{"compound": "(110) tetragonal Sr₃Au₂Sn surface", "space_group": "P4/mmm", "system": "film 8.0 angstroms in thickness", "method": "HSE06", "remark": "doubtful", "average DOS within approximately ±0.2 eV of the Fermi level [states/eV per atom]": 0.354}
{"compound": "Ag4SnSb", "space_group": "P4/mmm", "system": "(110) surface, 10.5 Å film", "method": "HSE06", "average DOS within approximately ±0.2 eV of the Fermi level [states/eV per atom]": 0.209}
{"compound": "(010) orthorhombic Co₅CuAl₆ surface", "space_group": "Cmmm", "system": "film 18.2 angstroms in thickness", "method": "LDA", "average DOS within approximately ±0.2 eV of the Fermi level [states/eV per atom]": 0.583, "largest local spin magnetic moment μ_spin [μ_B]": 0.001}
{"compound": "(11-20) rhombohedral Hf₂ZnN surface", "space_group": "R-3m", "system": "film 9.6 angstroms in thickness", "method": "vdW-DF3-opt1", "average DOS within approximately ±0.2 eV of the Fermi level [states/eV per atom]": 0.522}
{"compound": "(111) cubic Ni₆In₂N surface", "space_group": "Fm-3m", "system": "film 4.3 angstroms in thickness", "method": "r2SCAN+rVV10", "average DOS within approximately ±0.2 eV of the Fermi level [states/eV per atom]": 0.879}
{"compound": "Ge3Si6C", "space_group": "R3m", "method": "PBEsol", "average DOS within approximately ±0.2 eV of the Fermi level [states/eV per atom]": 0.095}
{"compound": "MoRu₂", "system": "film with its surfaces parallel to the (0001) planes, ~13 Å thick", "method": "PBEsol+SOC", "average DOS within approximately ±0.2 eV of the Fermi level [states/eV per atom]": 0.995}
{"compound": "(110) monoclinic NiSn₆Bi surface", "space_group": "C2/m", "system": "film 17.1 angstroms in thickness", "method": "HSE06", "average DOS within approximately ±0.2 eV of the Fermi level [states/eV per atom]": 0.357}
{"compound": "(110) tetragonal Ti₅TaCo₄ surface", "space_group": "P4/mmm", "system": "film 8.3 angstroms in thickness", "method": "r2SCAN+rVV10", "remark": "doubtful", "average DOS within approximately ±0.2 eV of the Fermi level [states/eV per atom]": 0.666, "spin polarisation in the vicinity of the Fermi level [%]": 16.26, "largest local spin magnetic moment μ_spin [μ_B]": 1.357}
{"compound": "trigonal SrRh₂O₆", "space_group": "P-31m", "method": "PBEsol", "average DOS within approximately ±0.2 eV of the Fermi level [states/eV per atom]": 0.938, "spin polarisation in the vicinity of the Fermi level [%]": 4.15, "largest local spin magnetic moment μ_spin [μ_B]": 0.095}
{"compound": "tetragonal HfTi₂Al₂", "space_group": "P4/mbm", "method": "r2SCAN+SOC", "average DOS within approximately ±0.2 eV of the Fermi level [states/eV per atom]": 0.961}
{"compound": "(11-20) rhombohedral BaPdAgZn surface", "space_group": "R3m", "system": "film 6.7 angstroms in thickness", "method": "r2SCAN", "average DOS within approximately ±0.2 eV of the Fermi level [states/eV per atom]": 0.349}
{"compound": "(100) orthorhombic TiRuSi surface", "space_group": "Pnma", "system": "film 12.1 angstroms in thickness", "method": "r2SCAN+SOC", "average DOS within approximately ±0.2 eV of the Fermi level [states/eV per atom]": 0.691}
{"compound": "BaSr₂Ga₂Si₂", "system": "film with its surfaces parallel to the (010) planes, roughly 12 angstroms thick, using the ordered phase's crystallographic axes, outermost barium atoms replaced by sodium", "method": "HISS", "average DOS within approximately ±0.2 eV of the Fermi level [states/eV per atom]": 0.246}
{"compound": "tetragonal FePt₂Zn", "space_group": "P4/mmm", "method": "PBEsol", "average DOS within approximately ±0.2 eV of the Fermi level [states/eV per atom]": 0.472, "Fermi-surface average of vF [10⁵ m/s]": 5.568, "spin polarisation in the vicinity of the Fermi level [%]": -35.80, "polycrystalline shear modulus in the Voigt-Reuss-Hill approximation [GPa]": 89.11, "modulus of elasticity (Hill average) [GPa]": 235.0, "elastic stiffness constant C11 [GPa]": 375.1}
{"compound": "(100) tetragonal BaPtZn₃ surface", "space_group": "I4mm", "system": "film 4.4 angstroms in thickness", "method": "r2SCAN", "remark": "doubtful: the cells may differ in a second way, such as a distortion that only some of them made, so their differences needn't come from the stated change", "average DOS within approximately ±0.2 eV of the Fermi level [states/eV per atom]": 0.510}
{"compound": "(101) tetragonal Ti₃FeRh₂ surface", "space_group": "P4/mmm", "system": "film 8.4 angstroms in thickness", "method": "r2SCAN", "average DOS within approximately ±0.2 eV of the Fermi level [states/eV per atom]": 0.736}
{"compound": "MgTiCuIn", "space_group": "P4mm", "system": "(110) surface, 6.4 Å film", "method": "BEEF-vdW", "average DOS within approximately ±0.2 eV of the Fermi level [states/eV per atom]": 0.981}
{"compound": "Mg2Y3In", "space_group": "P4/mmm", "system": "(110) surface, 5.3 Å film", "method": "HSE06", "average DOS within approximately ±0.2 eV of the Fermi level [states/eV per atom]": 1.058}
{"compound": "(010) orthorhombic Hf₂ZrIn₃ surface", "space_group": "Cmmm", "system": "film 13.1 angstroms in thickness", "method": "PBEsol", "average DOS within approximately ±0.2 eV of the Fermi level [states/eV per atom]": 0.686}
{"compound": "(100) tetragonal YRhPO surface", "space_group": "P4/nmm", "system": "film 7.8 angstroms in thickness", "method": "r2SCAN", "average DOS within approximately ±0.2 eV of the Fermi level [states/eV per atom]": 0.201}
{"compound": "(11-20) rhombohedral Nb₂AuC surface", "space_group": "R3m", "system": "film 9.4 angstroms in thickness", "method": "PBEsol", "average DOS within approximately ±0.2 eV of the Fermi level [states/eV per atom]": 0.600}
{"compound": "(10-10) trigonal Ca₂Ag₆Zn surface", "space_group": "P-3m1", "system": "film 10.1 angstroms in thickness", "method": "MGGAC", "remark": "doubtful", "average DOS within approximately ±0.2 eV of the Fermi level [states/eV per atom]": 0.392}
{"compound": "(10-10) hexagonal Ca₃Pt₂In₃ surface", "space_group": "P-62m", "system": "film 6.4 angstroms in thickness", "method": "r2SCAN+SOC", "remark": "doubtful", "average DOS within approximately ±0.2 eV of the Fermi level [states/eV per atom]": 0.722}
{"compound": "trigonal VCl₃", "space_group": "P-31m", "system": "atomically thin sheet, 2-layer", "method": "PBEsol+SOC", "average DOS within approximately ±0.2 eV of the Fermi level [states/eV per atom]": 1.051, "largest local spin magnetic moment μ_spin [μ_B]": 1.868, "maximum magnitude of the site-projected orbital moment [μ_B]": 0.064}
{"compound": "tetragonal SrPdSb", "space_group": "I4₁md", "method": "TASK", "average DOS within approximately ±0.2 eV of the Fermi level [states/eV per atom]": 0.371}
{"compound": "Ta3Mo", "space_group": "P21/m", "method": "r2SCAN", "average DOS within approximately ±0.2 eV of the Fermi level [states/eV per atom]": 0.874}
{"compound": "tetragonal EuFe₂Si₂", "space_group": "I4/mmm", "method": "PBEsol+U+SOC", "average DOS within approximately ±0.2 eV of the Fermi level [states/eV per atom]": 1.234, "largest local spin magnetic moment μ_spin [μ_B]": 6.393, "maximum magnitude of the site-projected orbital moment [μ_B]": 0.754}
{"compound": "tetragonal Pt₄Pd₄Zn", "space_group": "I4/mmm", "method": "WC", "average DOS within approximately ±0.2 eV of the Fermi level [states/eV per atom]": 1.185}
{"compound": "monoclinic AuAg₃", "space_group": "C2/m", "method": "LDA", "average DOS within approximately ±0.2 eV of the Fermi level [states/eV per atom]": 0.244, "Fermi-surface average of vF [10⁵ m/s]": 12.62}
{"compound": "(110) tetragonal Mg₃ScNi₄ surface", "space_group": "P4/mmm", "system": "film 4.4 angstroms in thickness", "method": "HSE06", "average DOS within approximately ±0.2 eV of the Fermi level [states/eV per atom]": 0.560}
{"compound": "(11-20) rhombohedral Zr₂TiVN₄ surface", "space_group": "R3m", "system": "film 4.6 angstroms in thickness", "method": "HSE06", "average DOS within approximately ±0.2 eV of the Fermi level [states/eV per atom]": 0.434}